Simulation summary

| compound | space group | functional | remark | mixing enthalpy with respect to P4/mmm Y₂SiTe and P4/mmm Y₂SiS [meV atom⁻¹] |
|---|---|---|---|---|
| monoclinic Y₆Si₃TeS₂ | C2/m, No. 12 | rSCAN | doubtful: it includes the strain energy of another functional's geometry | 9.361 |